ordered Ge0.5Sn2.5N4 in F-43m / PBEsol / lowest ω_opt(Γ) (< 0 if imaginary) 93.27 1/cm
TaAsCl in R3m, at 1 GPa / rVV10 / density of states N(E) averaged over approximately E_F ± 0.2 eV 0.467 states/eV per atom